Simulation summary

Q: What does DFT-PBEsol give for SrPd2In (space group R-3m) (remark: doubtful)?
A: The average Fermi velocity is 6.770 10⁵ m/s.

Q: What does vdW-DF-cx give for Ta3Ti2W3 (space group Immm) (+1.6% uniaxial strain parallel to [001])?
A: The mean density of states in a window of roughly ±0.2 eV centred on EF is 1.066 states/eV per atom.

Q: What does WC give for Pt2NiGa (space group P4/mmm)?
A: The calculated E_gap is 0.00 eV.

Q: What does G0W0+BSE give for gamma-N?
A: The lowest direct exciton binding energy is 6.075 eV, the energy of the first bright exciton is 12.20 eV and the refractive index at 589 nm including excitonic effects is 1.302.
When N2 (solid) is measured, the refractive index is 1.22 (4 K).

Q: What does DFT-HSE06 give for CaMg5As4 (space group P-3m1) (+2% biaxial strain in the (0001) plane, other dimensions held)?
A: The calculated lowest direct band-gap energy E_dir is 1.670 eV, the mh* (harmonic average over directions) is 0.234 m_e, the strain energy per atom is 7.926 meV per atom and the mean in-plane stress σ∥ (positive = tensile) is 2.768 GPa.

Q: What does DFT (LDA) give for CH4 (space group I-43m) (at 1 GPa) (remark: doubtful: the pseudopotential, basis or grid may have caused an error)?
A: The mh* (harmonic average over directions) is 1.275 m_e.

Q: What does DFT-r2SCAN give for Pt2Al3 (space group P-3m1) (-1.2% uniaxial strain parallel to [0001])?
A: The mean atomic volume is 15.8 Å³/atom.

Task: estimate the DFT-PBEsol result for Ca4PS2Cl (space group I4/mmm).
Answer: mh* (harmonic average over directions) 0.542 m_e, arithmetic mean of the Voigt and Reuss shear moduli 35.97 GPa, isotropic Young's modulus in the Voigt–Reuss–Hill (VRH) scheme 87.96 GPa, elastic stiffness c11 129.0 GPa and elastic stiffness c12 20.55 GPa

Task: estimate the r2SCAN+rVV10 result for C5FeSe5 (space group C2/c).
Answer: mean atomic volume 24.6 Å³/atom

Task: estimate the DFT-r2SCAN result for Au2SnBi (space group Cm).
Answer: mean atomic volume 24.4 Å³/atom

Q: What does TM give for LaAu2Li2 (space group I4/mmm) (+1.6% biaxial strain in the (001) plane)?
A: The mean density of states in a window of roughly ±0.2 eV centred on EF is 0.469 states/eV per atom, the strain energy per atom is 2.473 meV per atom and the mean in-plane stress σ∥ (positive = tensile) is 1.287 GPa.

Q: What does BEEF-vdW give for NbVN (space group P4/nmm)?
A: The lowest optical-branch frequency at the BZ center (negative for an imaginary mode) is 138.7 cm⁻¹.

Task: estimate the DFT-r2SCAN result for rhombohedral perovskite LaCuO3 (biaxially strained by -0.5% in the (0001) plane).
Answer: mean density of states in a window of roughly ±0.2 eV centred on EF 0.246 states/eV per atom, strain energy per atom 0.591 meV per atom and mean in-plane stress σ∥ (positive = tensile) -1.414 GPa

Q: What does SevenNet-l3i5 (machine-learned potential) give for Mg2Zr2PdPtIn2 (space group P-4m2)?
A: The mean atomic volume is 19.7 Å³/atom.

Task: estimate the r2SCAN+D3(BJ) result for TeAsI (space group P3m1).
Answer: mean atomic volume 31.9 Å³/atom

Q: What does DFT (LDA) give for CoAg (space group R-3m) (spins ferromagnetic)?
A: The mean density of states in a window of roughly ±0.4 eV centred on EF is 1.208 states/eV per atom, the degree of spin polarisation around EF is -73.80 % and the max. atomic spin moment ms is 1.683 μB.